Simulation summary

triclinic CuMn₂(AsO₄)₂ (space group P1̄) | HSE06 | calculated smallest valence-to-conduction band separation at the same k-point: 2.80 eV
Sc2Ag3In3 (space group Pmmm) | r²SCAN | maximum ρλ over the transport axes: 14.1 ×10⁻¹⁶ Ω m²
monoclinic Rb₂NaTl₃Cl₆ (space group C2/m) | r²SCAN+rVV10 | me*: 0.53 mₑ
tetragonal Pd₅AuTe (space group P4/mmm) | r²SCAN | volume per atom: 17.2 Å³/atom
monoclinic Ca₂ZnSn₂ (space group C2/m) | r²SCAN | Vzz at the Zn nucleus: -2.06 ×10²¹ V/m² | EFG asymmetry parameter η at the Zn site: 0.19 | magnitude of the Zn quadrupole coupling constant: 6.06 MHz | highest Zn NQR frequency: 1.81 MHz
Mg2MoO4 (space group P4122) | HSE06 | calculated smallest valence-to-conduction band separation at the same k-point: 1.88 eV
tetragonal HgZnGeS₄ (space group I4̄) | r²SCAN | electron mass m* in the basal (ab) plane: 0.24 mₑ | conduction-band effective mass along c: 0.28 mₑ
tetragonal Sr₂BiH (space group P4/nmm) | r²SCAN+rVV10 | hole effective mass mh* in the (001) plane: 0.53 mₑ | hole effective mass along [001]: 1.2 mₑ